Calculated properties

Task: estimate the r²SCAN+rVV10 result for Se substituting for P (site 1 of 3) in Y₂Co₁₂P₇ (space group P-6) (1 out of 14) (remark: doubtful: it includes the strain energy of another functional's geometry).
Answer: ΔE_sub 1.67 eV

Q: What does SevenNet-l3i5 (machine-learned potential) give for F substituting for O in Sc₃ZnO (space group P6₃/m) (1 out of 6)?
A: The ΔE_sub is 0.72 eV.